Computed values

With PBEsol, from the optical spectrum, we obtain for BaAgO$_{2}$ (No. 123) (wavelength: 633, thickness: 200) a free-carrier plasma energy of 4.30 eV.

With r2SCAN, we obtain for L12 LuPt$_{3}$ a Drude plasma frequency calculated with r2SCAN of 5.03 eV, a r2SCAN resistivity of a square wire of width 8 nm at 300 K of 25.9 micro-ohm cm, a r2SCAN electron-phonon resistivity at 77 K in the Ziman approximation of 2.99 micro-ohm cm, a phonon-limited (1/ρ)(dρ/dT) at T = 300 K from r2SCAN of 0.35 % per K, an electron momentum relaxation time at 300 K (Drude model) of 12.6 fs and a ratio of the largest to the smallest principal resistivity calculated with r2SCAN of 1.

Calculations on beryllium tungstate (BeWO$_{4}$) (No. 141) with r2SCAN yield a ΔH$_{f}$ of -2.44 eV per atom.

With r2SCAN, we obtain for Th$_{2}$Ge (No. 140) a net spin moment of 0.00 μB/atom.

Calculations on InSCl (No. 11) (temperature: 300, bands: hse06, carriers: electrons, doping: 19) with strained cells' levels (r²SCAN, without spin-orbit coupling) yield an electron DP constant of 3.2 eV.

With PBE, we obtain for CaPd$_{2}$CuH (No. 123) a density of 7.54 g/cm^3, an energy relative to competing phases of 159 meV atom⁻¹, an energy of cohesion of 3.34 eV per atom and a N(E$_{F}$) of 0.20 per eV per atom.

Calculations on L12 NbZn3 (Pm-3m) with r2SCAN yield an electrical resistivity at 300 K of 11.7 micro-ohm cm.

With r2SCAN, we obtain for ScNiP (No. 62) a spin polarization P of the electric current (P < 0 for minority spin) of 0.0 %, a smallest principal plasma frequency of 0.56 eV, a maximum plasma frequency over all directions of 0.96 eV, a ρλ of 282.6 10⁻¹⁶ Ω m², a ρλ along the best axis of 176.0 10⁻¹⁶ Ω m² and a resistivity times electron mean free path along the axis where the product is largest of 439.0 10⁻¹⁶ Ω m².